{"formula": "amorphous MoO3 with 4.1 × 10¹⁴ OH/cm² (model of Mo native oxide)", "case": "bis(cyclopentadienyl)dimethylhafnium adsorbed, 1.46 nm² cell", "xc": "r2SCAN+rVV10", "remark": "one patch of a glass that a learned potential made", "shortest C–H distance between the molecule and the surface (C in the molecule, H in the surface) [angstrom]": 2.18, "adsorbate net charge from Bader analysis [e]": 0.10}
{"formula": "a-HfO2 with a surface OH coverage of 6.7 per nm²", "case": "tricarbonyl(trimethylenemethane)ruthenium adsorbed on a full inhibitor layer of 3-hexyne (bound by hexyne + H* → C6H11*; 2.5 per nm²), less one molecule per cell,, 1.19 nm² cell", "xc": "r2SCAN+rVV10", "remark": "one patch of a glass that a learned potential made", "shortest C–H distance between the molecule and the surface (C in the molecule, H in the surface) [angstrom]": 2.38, "vertical position of the precursor's Ru atom relative to the topmost non-hydrogen atom of the unperturbed layer, positive above [angstrom]": -0.5, "adsorbate net charge from Bader analysis [e]": 0.00}
{"formula": "a-Si3N4 slab terminated by NH2 (4.3 nm⁻²) and NH (4.3 nm⁻²)", "case": "(2,4-dimethylpentadienyl)(ethylcyclopentadienyl)ruthenium adsorbed, 1.16 nm² cell", "xc": "r2SCAN+rVV10", "remark": "one patch of a glass that a learned potential made; the slab has a lower form", "shortest C–H distance between the molecule and the surface (C in the molecule, H in the surface) [angstrom]": 2.32, "adsorbate net charge from Bader analysis [e]": 0.00}
{"formula": "a-TiO2 with a surface OH coverage of 4.1 per nm²", "case": "bis(ethylcyclopentadienyl)ruthenium adsorbed on a full inhibitor layer of acetylacetone (enol) (bound by Hacac + OH* → C5H7O2* + H2O; 2.0 per nm²), 1.46 nm² cell", "xc": "r2SCAN+rVV10", "remark": "one patch of a glass that a learned potential made", "shortest C–H distance between the molecule and the surface (C in the molecule, H in the surface) [angstrom]": 2.21, "vertical position of the precursor's Ru atom relative to the topmost non-hydrogen atom of the unperturbed layer, positive above [angstrom]": -0.5, "adsorbate net charge from Bader analysis [e]": 0.03}